BiZn6InSn4O6 in Cm was studied in r2SCAN+rVV10, where its net magnetic moment equals 0.00 μB per atom. Within r²SCAN, samarium indium sulfide (Sm3InS6) in Pnnm is found to have a shear modulus of 41 GPa and a Young's modulus of 105 GPa. The (100) surface of Al5Ge in Cmmm was studied in r²SCAN, where its work function equals 4.30 eV. Within r²SCAN, intermetallic RhCuBe2 in P4/mmm is found to have a formation energy of -0.43 eV per atom. Within r2SCAN+rVV10, AlWO4F in C2/c is found to have a net magnetic moment of 0.00 μB per atom. Within r2SCAN+rVV10, Ga2TeSe in R3m is found to have a shear modulus of 18 GPa and a Young's modulus of 44 GPa. thallium cadmium oxide (Tl2CdO2) in R-3m was studied in an optimally tuned hybrid with spin-orbit coupling, where its calculated band gap equals 1.09 eV. cadmium tin fluoride (CdSnF6) in P4_2/n was studied in r2SCAN+rVV10, where its shear modulus equals 15 GPa and its Young's modulus equals 38 GPa. Within r2SCAN+rVV10, Cs2K2MgIn2As4 in Pban is found to have a net magnetic moment of 0.00 μB per atom. Within r²SCAN, IrPt in R-3m is found to have a formation energy of 0.01 eV per atom. calcium magnesium platinum arsenide (Ca2Mg2PtAs3) in P6_3/mmc was studied in r²SCAN, where its density equals 5.07 g/cm³, its energy above competing phases equals 30 meV/atom, its cohesive energy equals 3.85 eV/atom and its states at Fermi level equals 0.26 per eV per atom. Within LDA, CsLiB2C14 in Pmmm is found to have a volume of 11.5 Å³ per atom. A (1 1 2)-oriented surface of beta-thallium indium disulfide was studied in r2SCAN+rVV10, where its surface energy equals 0.42 J/m². Within HSE06, as a correction to r2SCAN+rVV10, the (100) surface of PbUO4 in Pbcm is found to have an ionisation energy by HSE06 of 5.26 eV and an electron affinity by HSE06 at the most stable face of 2.13 eV. gallium aluminum oxide (GaAl3O6) in R3 was studied in HSE06 with spin-orbit coupling where it matters, over all directions, where its mean electron effective mass equals 0.40 electron masses. CrTi(BO3)2 in R-3 was studied in r2SCAN+U, where its density equals 3.98 g/cm³ and its energy above competing phases equals -2 meV/atom. Within r²SCAN, intermetallic Nb2Be17 in P6_3/mmc is found to have a shear modulus of 155 GPa and a Young's modulus of 342 GPa. Experimentally, Nb2Be17 (hR19, R-3m) has a Young's modulus of 320 GPa. Experimentally, Nb2Be17 (hR19, R-3m) has a shear modulus of 143 GPa. sodium titanium oxide (Na2Ti5O10) in P2/m was studied in r²SCAN, where its bulk modulus equals 128 GPa. SbS2 in C2/m was studied in r2SCAN+rVV10, where its volume equals 23.9 Å³ per atom. lanthanum gallium selenide (La3Ga2Se7) in P2_1 was studied in r2SCAN+rVV10, where its density equals 5.86 g/cm³, its energy above competing phases equals 0 meV/atom and its cohesive energy equals 4.87 eV/atom. Li9In2N5 in P-1 was studied in r2SCANh, where its calculated band gap equals 2.32 eV. A neutral Ra vacancy in LiRaBiTe3 in Cmcm (Ra-rich) was studied in r2SCAN+rVV10, where its formation energy equals 5.97 eV. Within r²SCAN, RuSbAs in Pmn2_1 is found to have a formation energy of -0.35 eV per atom. intermetallic CoZn in Pmma was studied in PBEsol, where its formation energy equals 0.00 eV per atom.